Compound & Symmetry & Case & Method & Remark & Average electron effective mass [m0] \\
\hline
orthorhombic PNBr2 & #36 & - & HSE06+D3 & - & 1.22 \\
Mg2SiGeO6 & Amm2 & 2 + 2 superlattice & DFT (LDA) & - & 0.40 \\
monoclinic ordered CaMg2Se1.5S1.5 & #13 & superlattice period 2 + 2 & DFT-HSE06 & doubtful & 0.42 \\
monoclinic ordered Hf0.5Zr0.5O2 & #6 & superlattice period 1 + 1 & HLE17 & doubtful & 1.45 \\
orthorhombic ordered Si0.5Ge0.5O2 & #17 & superlattice period 2 + 2 & LAK & - & 0.53 \\
RbKNb2O6 & Amm2 & 1 + 1 superlattice & DFT-r2SCAN & - & 0.58 \\
monoclinic ordered CaMgTa0.5Nb0.5N3 & #5 & superlattice period 1 + 1 & MS-B86bl & - & 0.59 \\
Rb2Pt3Se4 & Fmmm & - & DFT-r2SCAN & - & 0.68 \\
monoclinic ordered CuAl0.5Ga0.5O2 & #13 & superlattice period 2 + 2 & TPSS & - & 0.57 \\
rhombohedral CaTlSeBr & #160 & - & MVS & - & 1.01 \\
Ga2Bi2SeS & Cm & 1 + 1 superlattice & MS0 & - & 0.27 \\
trigonal WMoAsPBr2 & #156 & superlattice period 1 + 1 & r2SCAN+D3(BJ) & - & 0.52 \\
rhombohedral Y2CS & #160 & - & DFT-PBEsol & doubtful: the gap is so narrow that the bands may be inverted & 0.16 \\
tetragonal gallium vanadate & #82 & - & MS0 & - & 3.00 \\
Rb2Zn2AsP & P-6m2 & 1 + 1 superlattice & rMS-RPBEl & - & 0.08 \\
delafossite copper gallium oxide & - & - & DFT-HSE06 & - & 0.46 \\